Simulation summary

Task: estimate the PBE0-D3(BJ) result for the gas-phase reaction MgPhCl → MgCl + Ph.
Answer: r(Mg-C), leaving ligand, reactant geometry 2.062 Å, total Wiberg-Mayer bond order to the leaving ligand 0.51, relaxed force constant of the breaking bond 179 N/m, total Bader charge of the departing ligand in the reactant complex -0.76 e and unrelaxed electronic dissociation energy 308 kJ/mol